zinc-blende GaP (F-43m), Ga on P's site, charge -1, spin 1/2, about Cs symmetry, nucleus: P with 4 Ga at 2.36 to 2.37 Å, 3.9 Å from the atom with the most spin, mean of 2 alike
functional: DD-PBE0 on HSE06 geometries
remark: the isotropic part lacks core polarization
³¹P isotropic hyperfine interaction a_iso: 59.1 MHz
axial hyperfine parameter b of phosphorus-31 (with A∥ = a + 2b): 18.8 MHz